Computed values

compound  symmetry  system  functional  remark  result
rhombohedral HfNbC2  R-3m, no. 166  (11-20) biaxial strain, ε = +1%  MGGAC  -  ⟨vF⟩ 6.680 10⁵ m/s
monoclinic HgZnS2  Cm, no. 8  -  DFT-PBEsol  -  formation enthalpy -0.50 eV per atom
hexagonal Zr2AgAuZn2  P-6m2, no. 187  P = 2.5 GPa  PET-MAD-S 1.6 (machine-learned potential)  -  V/N 17.5 Å^3/atom
rhombohedral CaAu2Si  R-3m, no. 166  fixed CaCu2Si cell  optB88-vdW  -  mean density of states in a window of roughly ±0.2 eV centred on EF 0.379 states/eV per atom; ⟨vF⟩ 8.372 10⁵ m/s
WPtCu  P4/nmm  +2% biaxial strain in the (110) plane  DFT-r2SCAN  -  lowest optical phonon frequency at Γ (imaginary shown as negative) 49.03 cm⁻¹
trigonal CaScCu2Pb2  P-3m1, no. 164  -  DFT-PBEsol  -  lowest optical phonon frequency at Γ (imaginary shown as negative) 59.26 cm⁻¹
tetragonal InLa2  I4/mmm, no. 139  -  DFT-PBEsol  -  V/N 29.4 Å^3/atom
tetragonal K2MnCl4Br2  I4/mmm, no. 139  -  rSCAN  -  maximum spin magnetic moment on a single atom 3.123 μB
rhombohedral ZnHfO3  R-3, no. 148  -  TASK  -  average electron effective mass 1.72 m0
KLuO2  P63/mmc  -  PBEsol0  -  calculated band gap 6.01 eV
trigonal GaPbIO6  P312, no. 149  -  DFT-PBEsol  -  formation enthalpy -1.08 eV per atom
tetragonal Mg2ScZn  P4mm, no. 99  -  SCAN+rVV10  doubtful: it includes the strain energy of another functional's geometry  formation enthalpy -0.17 eV per atom
InVO4  Cmcm  -  BLYP  -  calculated min. direct gap 2.730 eV
tetragonal TiGeO4  I-4m2, no. 119  (001) biaxial strain, ε∥ = +2%, ε⊥ = 0  M06  -  calculated min. direct gap 4.681 eV
orthorhombic HfZr2Pt3Zn3  Amm2, no. 38  -  DFT-r2SCAN  -  density 12.20 g cm⁻³; average nearest-neighbor distance 2.674 Å; a-axis length 3.516 Å; b lattice parameter 12.35 Å; unit-cell parameter c 7.163 Å; mean interatomic distance between zirconium and its 11 nearest neighbouring atoms 2.936 Å
Hf2Nb5  R-3m  -  SG4  -  mean density of states in a window of roughly ±0.2 eV centred on EF 1.502 states/eV per atom